RuRh<sub>2</sub>In<sub>3</sub> in I4/mmm, under biaxial strain of +0.75% in the (001) plane; GGA-PBEsol; density of states within about 0.4 eV of the Fermi level 0.343 states/eV per atom; energy relative to the unstrained cell 1.293 meV/atom; mean in-plane stress, positive in tension 1.847 GPa